Computed values

We ran optB88-vdW on rev-vdW-DF2 geometries on an ordered monolayer of the carboxylic acid C7H6O2 (R-COOH → RCOO* + H*, R = phenyl, H* on a surface anion) on clean GaN(10-10) surface (2-molecule cell, 4.06 molecules/nm²) (remark: this kind of calculation missed its lab check; such changes were mostly too negative) and found that its change in work function on coating (the step in the vacuum level, with no band bending) is -1.29 eV.
We ran HSE06 ΔSCF on r²SCAN+rVV10 geometries on a surface Ga atom (bonded to H and 3 O; level with the adsorbate-free surface's top heavy atom) beside reacted trisilylamine (split into H8NSi3 (on Ga and O) and H (on Ga)) on pristine β-Ga2O3(010) (θ = 0.73 nm⁻²) (remark: its lab check passed, but had no case like this; the surface is metastable, as it has a lower form; other products may be lower) and found that its core-level Ga 2p3/2 binding-energy shift (relative to the substrate's own line) is 0.09 eV.
We ran r²SCAN+rVV10 on the reaction O-H* + GaMe3 → O-GaMe2* + CH4 (first ligand exchange) on hydroxylated monoclinic HfO2(-111), with 2.3 terminal OH, 2.3 bridging OH and 2.3 H2O per nm² (1.31 nm² cell) (remark: not checked against measurements; other bonds change too) and found that its adsorption energy before reaction (negative if bound) is -1.10 eV.
We ran r2SCAN on diffusion of the pair of substitutional S and a vacancy on Si sites along the Σ5 (310)[001] symmetric tilt grain boundary in fluorite NiSi2 (remark: not checked against measurements) and found that its segregation energy from the same defect in bulk NiSi2 (negative if bound) is -1.04 eV.
When a ferroelectric Pca2_1 HfO2(001) film sandwiched between Ti-terminated TiN(111) electrodes under short-circuit conditions (8 cation planes thick, rock-salt TiN strained to fit the film, abrupt single-domain model, polarization counted from cubic fluorite, with 1/2 O removed and 1/2 N added for each outermost cation at its top interface, polarized away from the top interface) is calculated with PBEsol on r²SCAN+rVV10 geometries (remark: not checked against measurements), the shift of the top interface's electron barrier from the stoichiometric interface's is 0.38 eV.
When a single Ge adatom on monolayer MoSe2 is calculated with r²SCAN+rVV10 (remark: functionals disagree on its spin), the distance to the nearest Se atom (at its lowest site) is 2.43 Å, the height above the clean surface's outermost atom (at its lowest site) is 2.39 Å, the Bader charge (at its lowest site) is 0.19 e and the magnitude of its Hirshfeld spin moment (at its lowest site) is 1.33 μB.
We ran r²SCAN+rVV10//rev-vdW-DF2 on CH3N(C)CHCH(O)N(CH2)CH3/Co(0001) (remark: the same calculation in rev-vdW-DF2 missed its lab check) and found that its formation energy (against CH4(g), NH3(g), H2O(g) and H2(g)) is 8.15 eV.
When an O-vacancy center plus extra N in the near-interface region of the Si4O5N2/Si(001) structure (0.3 Å into the a-Si4O5N2 from interface 1) is calculated with TASK (remark: one site in one model; one charge is only metastable; the same calculation in HSE06 missed its lab check), the transition level above valence band of Si (+1/0) is -0.41 eV and the transition level above valence band of Si (0/-1) is -0.11 eV.
We ran DD-PBE0 on HSE06 geometries on V_Ge–N_Ge in Ge (at the measured lattice, charge 0, spin 1/2, about Cs symmetry, nucleus: Ge with 3 Ge at 2.47 to 2.55 Å, 3.53 Å from the atom with the most spin, mean of 2 alike) (remark: probably depends on the cell's size; sensitive to the k-mesh; the isotropic part lacks core polarization) and found that its isotropic ⁷³Ge hyperfine coupling a is -28.5 MHz and its axial ⁷³Ge hyperfine coupling b (A∥ = a + 2b) is -1.67 MHz.
We ran r²SCAN-D4/SMD//B3LYP-D4 on the reaction of the HF2⁻ anion with WO2(OH)–OWO2OH (model compound for WO3) that cleaves the W–O linkage in water (2 additional explicit H₂O, etchant at 1 mol L⁻¹, path starting with binding of the new group at the metal center) (remark: this method missed its lab check; rough, as its top isn't a saddle; the metal has fewer neighbors than in many solids, so may react far more easily than its film; the metal may hold too few waters; ωB97M-V's barriers on metals are below measured ones; forms with a further bridge, which can be much lower, were left out) and found that its Gibbs energy barrier at 25 °C (largest rise from the reactants or any minimum reached first) is 39.2 kJ/mol and its log10 of the Eyring rate per bond in s⁻¹ (25 °C, 1 mol/L of etchant) is 5.9.
We ran r²SCAN+rVV10 on antipolar orthorhombic (Pbca) Hf0.5Zr0.5O2 with Er on 6.25% of the cation sites and compensating vacancies on 1.56% of the O sites (clamped to the polar phase's (111) plane at +2% biaxial strain, in its own lowest orientation, one quasi-random Hf15Zr15Er2O63 cell) and found that its volume per cation site is 34.41 Å³ and its mean in-plane stress (positive if tensile) is 7.3 GPa.
We ran ωB97X-D3(BJ) on the gas-phase protolysis Si(CH3)3(N(CH3)2) + CH3CH2OH → Si(CH3)2(N(CH3)2)(OCH2CH3) + CH4 and found that its reaction entropy at 298 K and 1 bar is -28.4 J/(mol K) and its zero-point contribution to the reaction enthalpy is -1.7 kJ/mol.
When an In atom (bonded to 5 O; 3.20 Å from the defect) at interstitial H (charge -1; as H on metal; nearest metals In at 1.8 Å, In at 2.0 Å, Ga at 2.8 Å, Ga at 2.8 Å and In at 3.2 Å) in non-crystalline In-Ga oxide of metal composition In:Ga = 1:5 is calculated with LAK on r²SCAN geometries (remark: such values missed their lab check, which had only other elements; a learned potential made the glass; usually not the lowest form at this charge; includes a lasting rearrangement of the glass), the quadrupole coupling C_Q of ¹¹⁵In is -264 MHz.
We ran PBEsol on the band of the antisymmetric C-H stretch of CH2 bonded to C and three Ru (one mode per cell) at the reacting site before the step Et* → CH2=CH2* + H* (earlier: Et is adsorbed alone) on bare Ru(0001) (1.0 nm² cell) and found that its mean length of the stretching bonds is 1.182 Å.
We ran HSE06 on the La_Zr defect in zircon (ZrSiO4) (charge 0, spin 1/2, about C1 symmetry, nucleus: O with 1 Si at 1.64 Å and 2 Zr at 2.14 to 2.28 Å, 2.72 Å from the atom with the most spin) (remark: the defect's images may have set the spin's place) and found that its isotropic ¹⁷O hyperfine coupling a is -5.08 MHz, its axial ¹⁷O hyperfine coupling b (A∥ = a + 2b) is -2.18 MHz, its quadrupole coupling eQVzz/h of ¹⁷O is 3.20 MHz, its field-gradient asymmetry η is 0.82, its net spin on the atom (in its Voronoi cell) is 0.011 electrons and its net s spin on the atom (in its PAW sphere) is 0.001 electrons.
We ran HISS on vanadium (V, which isn't a vacancy) on Si's site in 3C-SiC [F-43m] (net spin 0 μB at charge +1 and 1 μB at charge 0) (remark: this method missed its lab check) and found that its transition level above valence band (+1/0) is 1.12 eV and its transition level below conduction band (+1/0) is 1.63 eV.